Computed values

## a-SiO2 with a surface OH coverage of 4.1 per nm², TiI4 adsorbed, at a gas pressure of 10 Pa, in a 1.45 nm² simulation cell
transition-state theory on optB88-vdW//r2SCAN+rVV10 results
remark: not checked against measurements; one patch of a glass that a learned potential made; the slab has a lower form
log10(equilibrium coverage) of the molecularly adsorbed species at 250 °C, as a fraction of sites and with reactions neglected: -7.1